Calculated properties

With GGA-PBEsol, we obtain for W$_8$AlB$_3$ (space group P422) (remark: doubtful: the cell and its end members may not have kept one structure) a W$_2$B–W$_2$Al mixing energy (I4/mcm endmembers as reference) of 44.26 meV atom⁻¹.